DFT results

[rVV10] BN [Fmm2], +4.5% shear strain between [001] and [100]: lowest optical phonon at the zone centre (negative if imaginary) = 748.1 cm⁻¹
[MACE-MPA-0 (machine-learned potential)] AgTi2 [I4/mmm]: lowest optical phonon at the zone centre (negative if imaginary) = 112.9 cm⁻¹
[PET-OMat-S (machine-learned potential)] HfRhBi [F-43m]: lowest optical phonon at the zone centre (negative if imaginary) = 133.6 cm⁻¹, mean lattice thermal conductivity at 300 K = 11.18 W/(m K), mean lattice thermal conductivity at 300 K with a single isotope of each element = 11.23 W/(m K)
[r²SCAN] ordered ZnSe0.25Te0.75 [P4/mmm]: lowest optical phonon at the zone centre (negative if imaginary) = -84.59 cm⁻¹
[PET-OMAD-S (machine-learned potential)] Ba2Sr3Pd [Immm], -0.8% biaxial strain in the (001) plane: lowest optical phonon at the zone centre (negative if imaginary) = 28.11 cm⁻¹
[GGA-PBEsol] AgPd2Hf [P4/mmm]: lowest optical phonon at the zone centre (negative if imaginary) = 54.59 cm⁻¹
[EAM (force field)] AlCo2Fe2 [R-3m]: lowest optical phonon at the zone centre (negative if imaginary) = 172.2 cm⁻¹
[GGA-PBEsol] Ba4CaTe5 [I4/mmm]: lowest optical phonon at the zone centre (negative if imaginary) = 25.19 cm⁻¹
[r²SCAN] AlIn2BAs4 [Amm2], P = 2 GPa: lowest optical phonon at the zone centre (negative if imaginary) = 45.34 cm⁻¹
[GGA-PBEsol] Al3NAs2 [I-4m2], ε_biax = +1.5% in the (001) plane: lowest optical phonon at the zone centre (negative if imaginary) = 81.81 cm⁻¹, mean lattice thermal conductivity at 300 K = 15.83 W/(m K), lattice thermal conductivity across the c axis at 300 K = 18.45 W/(m K), mean lattice thermal conductivity at 300 K with a single isotope of each element = 15.83 W/(m K)
[PET-OMat-S (machine-learned potential)] Hf3Ru2Co [P4/mmm]: lowest optical phonon at the zone centre (negative if imaginary) = 66.89 cm⁻¹
[HSE] Cu2Ni3La [P6/mmm], ε_biax = -1.2% in the (0001) plane: lowest optical phonon at the zone centre (negative if imaginary) = 35.15 cm⁻¹
[r²SCAN] Ba4GeP [P4/mmm], +5.4% shear strain between [110] and [001]: lowest optical phonon at the zone centre (negative if imaginary) = 33.01 cm⁻¹
[HSE] In2CuSrGe [I4mm]: lowest optical phonon at the zone centre (negative if imaginary) = 79.77 cm⁻¹
[DFT-LDA] L12 Rh3Ta [Pm-3m], -2.4% strain applied along the [110] axis: lowest optical phonon at the zone centre (negative if imaginary) = 131.4 cm⁻¹
[GGA-PBEsol] ZrNi5 [Cmmm]: lowest optical phonon at the zone centre (negative if imaginary) = 137.8 cm⁻¹
[rVV10] molybdenum diselenide [P-6m2]: lowest optical phonon at the zone centre (negative if imaginary) = 153.9 cm⁻¹
[PET-OMAD-S (machine-learned potential)] LiCsS [R-3m]: lowest optical phonon at the zone centre (negative if imaginary) = 42.61 cm⁻¹
[rVV10] AlCdIrTi [F-43m]: lowest optical phonon at the zone centre (negative if imaginary) = 102.3 cm⁻¹
[PET-MAD-S 1.6 (machine-learned potential)] ScRhCuAu [Pmmm]: lowest optical phonon at the zone centre (negative if imaginary) = 125.7 cm⁻¹
[r²SCAN] Pb3ZnS2Se2 [Pmm2]: lowest optical phonon at the zone centre (negative if imaginary) = -128.6 cm⁻¹
[HSE] AlCuPt2 [I4/mmm]: lowest optical phonon at the zone centre (negative if imaginary) = 99.47 cm⁻¹
[rVV10] hexagonal Sb2Te [P-3m1], +3% biaxial (0001) strain at constant perpendicular cell length: lowest optical phonon at the zone centre (negative if imaginary) = 20.29 cm⁻¹
[r²SCAN] ordered Ge0.5Si0.5C [P-4m2]: lowest optical phonon at the zone centre (negative if imaginary) = 296.3 cm⁻¹, mean lattice thermal conductivity at 300 K = 233.4 W/(m K), lattice thermal conductivity across the c axis at 300 K = 254.3 W/(m K), lattice thermal conductivity along the c axis at 300 K = 191.7 W/(m K), mean lattice thermal conductivity at 300 K with a single isotope of each element = 353.1 W/(m K)